Calculated properties

We ran Meep, on r²SCAN on La3Pt4Zn4 (#71) and found that its wire-grid extinction ratio at 365 nm is 30.5 dB and its wire-grid transmittance at 365 nm is 66 %. When La5IrSe4 (#139) is calculated with Meep, on r²SCAN, the wire-grid extinction ratio at 365 nm is 14.3 dB and the wire-grid transmittance at 365 nm is 71 %. When chalcopyrite ZnGeSb2 (I-42d) is calculated with Meep, on r²SCAN with the gap of HSE06, the wire-grid extinction ratio at 365 nm is 40.1 dB and the wire-grid transmittance at 365 nm is 61 %. We ran Meep, on r²SCAN on ThCo2Ge2 (#139) and found that its wire-grid extinction ratio at 365 nm is 31.0 dB and its wire-grid transmittance at 365 nm is 65 %. When VMo2O6 (Pmn21) (gap: HSE06, wavelength: 365, period: 100, width: 30, height: 150) is calculated with Meep, on r²SCAN+U, the wire-grid extinction ratio at 365 nm is 6.3 dB and the wire-grid transmittance at 365 nm is 83 %. When RbFeTi3O8 (#8) is calculated with Meep, on r²SCAN+U with the gap of HSE06, the wire-grid extinction ratio at 365 nm is 0.3 dB and the wire-grid transmittance at 365 nm is 96 %. When Cu2SiTe3 (#9) is calculated with Meep, on r²SCAN+rVV10 with the gap of HSE06, the wire-grid extinction ratio at 365 nm is 26.1 dB and the wire-grid transmittance at 365 nm is 67 %. When ThHg2 (#194) is calculated with Meep, on r²SCAN, the wire-grid extinction ratio at 365 nm is 26.3 dB and the wire-grid transmittance at 365 nm is 65 %.